First-principles data

LiY3Te4 (I4/mmm); r2SCAN+rVV10; magnetic moment per atom 0.00 μB per atom
spinel Cu2GeO4 (I4_1/amd, No. 141); r2SCAN with the gap of HSE06, with independent particles; film extinction coefficient at 248 nm 0.65; 248 nm refractive index (RI) of the film 2.01
indium vanadium oxide (In3VO6) (Ia-3, No. 206), temperature: 300; Boltzmann equation in r2SCAN+U; mode-averaged phonon linewidth normalized by frequency at 300 K in r2SCAN with a Hubbard U correction 4.9 %; relative contribution of phonon coherences to the lattice thermal conductivity at 300 K (BTE, r2SCAN+U) 43.31 %
FGaO(101) (P4_12_12, No. 92); DFT (r2SCAN); ionization potential (IP) 8.53 eV
GdZrB4 (P6/mmm); DFT (r2SCAN); ρ 7.15 g/cm³; signed distance to the hull of all other phases (positive above) 18 meV/atom; cohesive energy per atom 6.55 eV per atom; electronic DOS g(EF) 0.21 per eV per atom
BiCaO6SrY(1-12) (P-1, No. 2); DFT (r2SCAN); E_surf 1.18 J m-2
lutetium tungsten oxide (LuWO4) (P2/c, No. 13); HSE06, on the structure from r2SCAN+U+rVV10; high-frequency dielectric constant ε∞ 4.62
B2Ba3O12Ti3 (P-62m, No. 189); DD-r2SCANH with spin-orbit coupling; lowest direct band-to-band transition energy minus band gap in DD-r2SCANH 0.44 eV
scandium thallium phosphide (Sc2TlP) (R-3m, No. 166); r2SCAN+rVV10; E_form -1.04 eV per atom
CdAlSbS (Pmn21), temperature: 300, bands: hse06, carriers: holes, doping: 19; strained cells' stresses (r2SCAN+rVV10); longitudinal elastic constant supplied to AMSET 89 GPa
ScTiN2 (R-3m); DFT (r2SCAN); ρph(300 K) along the best-conducting direction (r2SCAN, SOC-corrected where applicable) 14.39 μΩ cm
Th7Te12 (P-6); r2SCAN+rVV10; bulk modulus B0 75 GPa